First-principles data

r²SCAN+rVV10 predicts that indium monobromide (space group Cmcm, No. 63) has a calculated Kane parameter E_p for the transition across the lowest direct bandgap of 2.91 eV. DFT-r2SCAN predicts that tychite (Na6Mg2(CO3)4(SO4)) has a formation enthalpy of -2.02 eV/atom.